Computed values

crystal & case & theory & remark & mean nearest-neighbour distance of iodine [Å] & displacement of the I atom from its ideal lattice site [Å] & average bond length of the replaced host atom before doping [Å] \\
\hline
CdTe:I (F-43m, N_I = 9.0×10²⁰ cm⁻³, 6.25% of Te sites) & r2SCAN+rVV10 cell dimensions of the dopant-free crystal, periodic dopants in the neutral charge state, local point group -43m & r²SCAN & not checked against measurements & 3.038 & 0.00 & 2.822 \\